r2SCAN ΔSCF on r2SCAN+rVV10 geometries predicts that a surface Y atom (bonded to 5 O, and to 2 O of the adsorbate; 1.4 Å below the adsorbate-free surface's top heavy atom) beside reacted acetylacetone (enol) (split into C5H7O2 (on Y) and H (on O)) on fluorinated bixbyite Y2O3(111) with a bridging fluorine density of 3.1 × 10¹⁴ cm⁻² (adsorption density 0.52 nm⁻²) (remark: its lab check passed, but had no case like this; other products may be lower; less sure for a transition metal in a compound) has an Y 3d5/2 relative binding energy (substrate line set to zero) of 0.50 eV, an Y 3d5/2 BE shift from the substrate line (initial-state part only) of 0.44 eV and a final-state (screening) contribution to the Y 3d5/2 binding energy shift from the substrate line of 0.06 eV. r2SCAN ΔSCF on r2SCAN+rVV10 geometries predicts that a Y atom (in C10H10Y; bonded to 10 C, and to 2 O of the surface) of the adsorbed product of the step O-H* + YCp3 → O-Y(C5H5)2* + CpH on α-cristobalite SiO2 (101) with silanol number αOH = 4.9 nm⁻² (single silanols) (adsorption density 0.61 nm⁻²) (remark: not checked against measurements; the product may have lower forms; less sure for a transition metal in a compound) has a core-level Y 3d5/2 binding-energy shift (relative to Y bonded to 15 C in gaseous YCp3) of -0.31 eV, an initial-state part of the Y 3d5/2 shift (relative to Y bonded to 15 C in gaseous YCp3) of -0.05 eV and a final-state (screening) part of the Y 3d5/2 shift (relative to Y bonded to 15 C in gaseous YCp3) of -0.26 eV.